transition-state theory on r2SCAN+rVV10 run on amorphous La2Si2O7, reaction Si-O + H2O → Si-OH + H-O of one molecule with one Si-O bond, at one 1.61 Å bond picked for a low transition state, with the attacked Si bonded to 4 O, and the leaving O to 1 Si and 2 La at angles of 115° and 144° to the bond (remark: not checked against measurements; a learned potential made the glass; other bonds change too; may be several orders of magnitude too high; the search is unsure in glasses with a metal; the highest of 2 saddles; the attacked bond doesn't fully break; no tunnelling or back reaction) finished: common logarithm of the rate per bond in s⁻¹ at sorption equilibrium with 1 bar of gas at 25 °C = 3.7
transition-state theory on r2SCAN+rVV10 run on glassy HfSiO4, reaction Hf-O + H2O → Hf-OH + H-O of one molecule with one Hf-O bond, at a 1.98 Å scissile bond chosen as representative, where the attacked hafnium has 6 O ligands and the leaving oxygen binds 1 Si and 1 Hf at 134° to the bond (remark: not checked against measurements; a learned potential made the glass; other bonds change too; the search is unsure in glasses with a metal; the attacked bond doesn't fully break; no tunnelling or back reaction) finished: common logarithm of the rate per bond in s⁻¹ at sorption equilibrium with 1 bar of gas at 400 °C = 0.3, common logarithm of the rate per bond in s⁻¹ at sorption equilibrium with 1 bar of gas at 900 °C = 3.0
transition-state theory on r2SCAN+rVV10 run on amorphous Na2Si2O5, reaction Si-O + H2O → Si-OH + H-O of one molecule with one Si-O bond, at one 1.63 Å bond picked as typical, with the attacked Si bonded to 4 O, and the leaving O to 2 Si and 1 Na at angles of 117° and 122° to the bond (remark: not checked against measurements; a learned potential made the glass; other bonds change too; the search is unsure in glasses with a metal; the highest of 2 saddles; rough, as the saddle's unstable mode wasn't resolved; a higher saddle may lie on the way; no tunnelling or back reaction) finished: common logarithm of the rate per bond in s⁻¹ at sorption equilibrium with 1 bar of gas at 400 °C = -5.0, common logarithm of the rate per bond in s⁻¹ at sorption equilibrium with 1 bar of gas at 900 °C = -0.8
transition-state theory on r2SCAN+rVV10 run on amorphous SiBCN with 8% H (modelled as Si28B24N54C8H10), reaction B-N + NH3 → B-NH2 + H-N of one molecule with one B-N bond, at one 1.45 Å bond picked as typical, with the attacked B bonded to 2 N and 1 C, and the leaving N to 1 B and 2 Si at angles of 104° and 116° to the bond (remark: not checked against measurements; the glass is a bond-switching model; other bonds change too; this glass's gap and easiest reactions may be those of defects; the attacked bond doesn't fully break; no tunnelling or back reaction) finished: common logarithm of the rate per bond in s⁻¹ at sorption equilibrium with 1 bar of gas at 400 °C = -12.2, common logarithm of the rate per bond in s⁻¹ at sorption equilibrium with 1 bar of gas at 900 °C = -4.4
transition-state theory on r2SCAN+rVV10 run on hydrogenated amorphous silicon carbonitride (SiCN:H) with 39% H (modelled as Si36N22C28H54), reaction Si-N + HBr → Si-Br + H-N of one molecule with one Si-N bond, at one 1.77 Å bond picked as typical, with the attacked Si bonded to 3 N and 1 C, and the leaving N to 3 Si at angles of 118° and 122° to the bond (remark: not checked against measurements; the glass is a bond-switching model; the highest of 2 saddles; rough, as the saddle's unstable mode wasn't resolved; no tunnelling or back reaction) finished: common logarithm of the rate per bond in s⁻¹ at sorption equilibrium with 1 bar of gas at 400 °C = 3.1, common logarithm of the rate per bond in s⁻¹ at sorption equilibrium with 1 bar of gas at 900 °C = 4.0
transition-state theory on r2SCAN+rVV10 run on glassy HfAl2O5, reaction Al-O + NH3 → Al-NH2 + H-O of one molecule with one Al-O bond, breaking one 1.8 Å bond, chosen for its low saddle-point energy, between an attacked Al with 4 O ligands and a leaving O linking 3 Al at 120° and 131° to the bond (remark: not checked against measurements; a learned potential made the glass; other bonds change too; the search is unsure in glasses with a metal; includes a lasting rearrangement of the glass; no tunnelling or back reaction) finished: common logarithm of the rate per bond in s⁻¹ at sorption equilibrium with 1 bar of gas at 400 °C = 0.0, common logarithm of the rate per bond in s⁻¹ at sorption equilibrium with 1 bar of gas at 900 °C = 2.0
transition-state theory on r2SCAN+rVV10 run on glassy HfO2, reaction Hf-O + H2 → Hf-H + H-O of one molecule with one Hf-O bond, reaction at one typical 2 Å bond, where the attacked Hf has 5 O ligands and the departing O binds 4 Hf at 102°, 108° and 123° to that bond (remark: not checked against measurements; a learned potential made the glass; other bonds change too; may be several orders of magnitude too high; the search is unsure in glasses with a metal; rough, as the saddle's unstable mode wasn't resolved; the attacked bond doesn't fully break; a higher saddle may lie on the way; no tunnelling or back reaction) finished: common logarithm of the rate per bond in s⁻¹ at sorption equilibrium with 1 bar of gas at 25 °C = -29.6
transition-state theory on r2SCAN+rVV10 run on PSG with a 1:8 P:Si atomic ratio (modeled as Si32P4O74), reaction P-O + NH3 → P-NH2 + H-O of one molecule with one P-O bond, for one 1.58 Å P–O bond chosen for its low-energy transition state, attacked P coordinated by 4 O, leaving O by 2 P, P–O–P angle 132° (remark: not checked against measurements; the glass is a bond-switching model; other bonds change too; rough, as the saddle's unstable mode wasn't resolved; no tunnelling or back reaction) finished: common logarithm of the rate per bond in s⁻¹ at sorption equilibrium with 1 bar of gas at 400 °C = -5.9, common logarithm of the rate per bond in s⁻¹ at sorption equilibrium with 1 bar of gas at 900 °C = -1.4
transition-state theory on r2SCAN+rVV10 run on glassy MgSiO3, reaction Si-O + HF → Si-F + H-O of one molecule with one Si-O bond, attack at Si with 4 O nearest neighbors, breaking a typical 1.62 Å bond to O, which has 1 Si and 2 Mg neighbors and bond angles of 98° and 130° with that bond (remark: not checked against measurements; a learned potential made the glass; other bonds change too; the search is unsure in glasses with a metal; the highest of 2 saddles; rough, as the saddle's unstable mode wasn't resolved; no tunnelling or back reaction) finished: common logarithm of the rate per bond in s⁻¹ at sorption equilibrium with 1 bar of gas at 400 °C = -7.0, common logarithm of the rate per bond in s⁻¹ at sorption equilibrium with 1 bar of gas at 900 °C = -1.3
transition-state theory on r2SCAN+rVV10 run on a-Si:H with 10 at.% H (H12Si108 model), reaction Si-H + H2O → Si-OH + H2 of one molecule with one Si-H bond, at one 1.49 Å bond picked as typical, with the attacked Si bonded to H at 1.49, H at 1.49, Si at 2.34 and Si at 2.36 Å, and the leaving H to 1 Si (remark: not checked against measurements; a learned potential made the glass; some cells of the glass have a lower form; may be several orders of magnitude too high; no tunnelling or back reaction) finished: common logarithm of the rate per bond in s⁻¹ at sorption equilibrium with 1 bar of gas at 25 °C = -18.4
transition-state theory on r2SCAN+rVV10 run on amorphous InGaZnO4, reaction Zn-O + H2O → Zn-OH + H-O of one molecule with one Zn-O bond, at one 1.89 Å bond picked as typical, with the attacked Zn bonded to 4 O, and the leaving O to 2 Ga and 1 Zn at angles of 114° and 128° to the bond (remark: not checked against measurements; a learned potential made the glass; other bonds change too; may be several orders of magnitude too high; the search is unsure in glasses with a metal; the attacked bond doesn't fully break; no tunnelling or back reaction) finished: common logarithm of the rate per bond in s⁻¹ at sorption equilibrium with 1 bar of gas at 25 °C = -14.9
transition-state theory on r2SCAN+rVV10 run on non-crystalline SiOₓ of composition x = 1.5 (Si44O66 cell), reaction Si-Si + NH3 → Si-NH2 + H-Si of one molecule with one Si-Si bond, at one 2.42 Å bond selected for low transition-state energy, attacked Si coordinated by 2 O and 2 Si, leaving Si by 2 O and 2 Si, its other bonds at 101°, 105° and 125° to the breaking bond (remark: not checked against measurements; the glass is a bond-switching model; other bonds change too; may be several orders of magnitude too high; the search may have missed a lower form; no tunnelling or back reaction) finished: common logarithm of the rate per bond in s⁻¹ at sorption equilibrium with 1 bar of gas at 25 °C = -25.9
transition-state theory on r2SCAN+rVV10 run on glassy Al2SiO5, reaction Si-O + H2O → Si-OH + H-O of one molecule with one Si-O bond, at one Si–O–Al linkage of 113° chosen for a low-energy product, scissile bond 1.61 Å, 4 O around the attacked Si, 1 Si and 1 Al around the leaving O (remark: not checked against measurements; a learned potential made the glass; other bonds change too; may be several orders of magnitude too high; the search is unsure in glasses with a metal; the highest of 2 saddles; a higher saddle may lie on the way; no tunnelling or back reaction) finished: common logarithm of the rate per bond in s⁻¹ at sorption equilibrium with 1 bar of gas at 25 °C = -18.9
transition-state theory on r2SCAN+rVV10 run on glassy TiSi2O6, reaction Ti-O + H2O → Ti-OH + H-O of one molecule with one Ti-O bond, at a 1.79 Å scissile bond chosen as representative, where the attacked titanium has 4 O ligands and the leaving oxygen binds 1 Si and 1 Ti at 165° to the bond (remark: not checked against measurements; a learned potential made the glass; other bonds change too; may be several orders of magnitude too high; the search is unsure in glasses with a metal; the attacked bond doesn't fully break; counted from a lower form of the glass; no tunnelling or back reaction) finished: common logarithm of the rate per bond in s⁻¹ at sorption equilibrium with 1 bar of gas at 25 °C = -8.3
transition-state theory on r2SCAN+rVV10 run on amorphous Al3O3N, reaction Al-N + H2O → Al-OH + H-N of one molecule with one Al-N bond, at one 1.87 Å bond picked for a low transition state, with the attacked Al bonded to 3 O and 1 N, and the leaving N to 4 Al at angles of 87°, 116° and 129° to the bond (remark: not checked against measurements; a learned potential made the glass; other bonds change too; may be several orders of magnitude too high; the search is unsure in glasses with a metal; rough, as the saddle's unstable mode wasn't resolved; the attacked bond doesn't fully break; no tunnelling or back reaction) finished: common logarithm of the rate per bond in s⁻¹ at sorption equilibrium with 1 bar of gas at 25 °C = -0.4
transition-state theory on r2SCAN+rVV10 run on glassy Si3N4, reaction Si-N + NH3 → Si-NH2 + H-N of one molecule with one Si-N bond, one representative bond, d(Si–N) = 1.84 Å, forming ∠Si–N–Si = 102° and 118°, attacked Si bound to 4 N, leaving N to 3 Si (remark: not checked against measurements; a learned potential made the glass; other bonds change too; may be several orders of magnitude too high; the highest of 2 saddles; a higher saddle may lie on the way; no tunnelling or back reaction) finished: common logarithm of the rate per bond in s⁻¹ at sorption equilibrium with 1 bar of gas at 25 °C = -35.6